Calculated properties

Zr$_{2}$ZnGa$_{2}$ (space group P4/mbm), (310) face by the study of adsorption in HSE06+D4 (starting from r2SCAN's structures) => adsorption energy of H by HSE06+D4 -0.96 eV, adsorption energy of N by HSE06+D4 -2.60 eV, adsorption energy of H less that of N by HSE06+D4 1.64 eV
CdC$_{6}$O$_{4}$N$_{10}$H$_{8}$ (space group C2/c) by G₀W₀@r2SCAN => computed band gap by G0W0 7.51 eV
Er$_{3}$Rh$_{7}$P$_{4}$ (space group C2/m) by r2SCAN meta-GGA => volume 15.4 Å³/atom
ThPtAl$_{4}$ (space group Cmcm) by r2SCAN meta-GGA => bulk modulus 110 GPa
CoPd$_{3}$Si$_{8}$ (space group Pm$\bar{3}$m) by DFT (PBEsol) => bulk modulus 148 GPa
BaCaSb3 (space group Pnna) by RPBE => adsorption energy of N by RPBE 0.73 eV
BaMn(PO$_{4}$)F$_{2}$ (space group P2$_{1}$/c), (001) face by r2SCAN+U => ionization potential 6.76 eV
Ca$_{3}$UO$_{6}$ (tricalcium uranate) (space group R$\bar{3}$), (01$\bar{1}$2) face by r2SCAN meta-GGA => ionization potential 4.63 eV
MgNi$_{2}$Ge$_{2}$ (space group Cmcm) by r2SCAN meta-GGA => formation energy -0.24 eV/atom
Ho$_{3}$CrO$_{6}$ (space group R$\bar{3}$) by r2SCAN+rVV10 => electron effective mass 3.29 m_e
tetragonal strontium tin oxide, neutral O vacancy defect, μ_O at the O-rich limit by r2SCAN meta-GGA => formation energy 4.62 eV
Mg16MnSn15O48 (space group R3) by r2SCANh => volume 11.1 Å³/atom
hexagonal MnNiGe (space group P63/mmc) by r2SCAN meta-GGA => bulk modulus 138 GPa
CoAl$_{6}$Ge$_{2}$ (space group P$\bar{6}$2m) by r2SCAN meta-GGA => magnetic moment 0.00 μB/atom
Hg4SeS3 (space group P3121) by DD-r2SCANH with spin-orbit coupling => computed band gap 2.53 eV
TlGaF$_{6}$ (space group R$\bar{3}$) by r2SCAN+rVV10 => bulk modulus 43 GPa
Ti$_{6}$AuSn (space group Pm$\bar{3}$), (221) face by r2SCAN meta-GGA => work function 3.65 eV
Hf$_{4}$GaC$_{2}$ (space group Cmcm) by the RPA on formation and cohesion (on r2SCAN's orbitals) => formation energy by the RPA -0.78 eV per atom, cohesive energy by the RPA 6.83 eV per atom
CuC$_{2}$N$_{3}$ (copper(I) dicyanamide) (space group Cmcm), (110) face by the study of adsorption in HSE06+D4 (starting from r2SCAN+rVV10's structures) => adsorption energy of H by HSE06+D4 0.64 eV
PtSnSi (space group R$\bar{3}$m) by r2SCAN meta-GGA => density 9.55 g/cm³, energy above competing phases 32 meV/atom, cohesive energy 4.96 eV/atom, states at Fermi level 0.35 per eV per atom
Zn$_{16}$Se$_{15}$I (space group Cm) by r2SCANh => formation energy -0.81 eV/atom
Pd8ZnSb2 (space group Immm) by r2SCAN meta-GGA => formation energy -0.42 eV/atom
wurtzite-kesterite Ag$_{2}$ZnSiS$_{4}$ by DD-r2SCANH with spin-orbit coupling => computed band gap 3.44 eV [measured: band gap = 3.28 eV (monoclinic, direct)]
Sc$_{2}$ZrO (space group Cmmm), (021) face by r2SCAN meta-GGA => surface energy 1.42 J/m2